DFT results

| crystal | symmetry | system | method | wavenumber of the lowest-lying optical phonon at the Brillouin zone centre (negative if imaginary) [cm^-1] |
|---|---|---|---|---|
| Nb-Ir-Al compound NbIr2Al5 | I4/mmm, No. 139 | - | DFT-HSE06 | 116.8 |
| strontium zinc phosphide (Sr3Zn2P4) | C2/m, No. 12 | - | PET-MAD-S 1.6 (machine-learned potential) | 91.27 |
| Ca3Sr3As4Sb2 | P-62m, No. 189 | - | PET-OMAD-S+D3(BJ) (machine-learned potential) | 72.94 |
| TiW2SiC4 | P3m1, No. 156 | - | DFT-HSE06 | 58.94 |
| RbKCdO2 | I4mm | - | MACE-MPA-0+D3(BJ) (machine-learned potential) | 63.47 |
| α-NbO2 | I41/a | -1% biaxial strain in the (001) plane | DFT-HSE06 | 73.13 |
| Ge7Si | P-4m2, No. 115 | +2% uniaxial strain along [100], other dimensions held | Tersoff (force field) | 98.71 |
| SrIn2As2 | R-3m | - | SevenNet-l3i5 (machine-learned potential) | 46.88 |
| barium orthogermanate (Ba2GeO4) | Ama2, No. 40 | - | MACE-MPA-0 (machine-learned potential) | 38.68 |
| C8H7BrO2Ru | P-1 | - | rVV10 | 35.08 |
| NiAuSn | I4/mmm | - | MACE-MPA-0 (machine-learned potential) | 55.91 |
| Ag-Sn compound Ag2Sn5 | C2/m, No. 12 | - | DFT-PBEsol | 13.54 |
| barium manganese tungsten oxide (BaMnWO6) | P312, No. 149 | - | MACE-MPA-0 (machine-learned potential) | 87.42 |
| Ta-Pt-Al compound TaPt2Al5 | I4/mmm, No. 139 | - | DFT-HSE06 | 92.70 |
| Ru3Ir4Co | Amm2 | - | SevenNet-l3i5 (machine-learned potential) | 70.58 |
| La2Te2HF | P-6m2, No. 187 | - | PET-MAD-S 1.6+D3(BJ) (machine-learned potential) | 83.42 |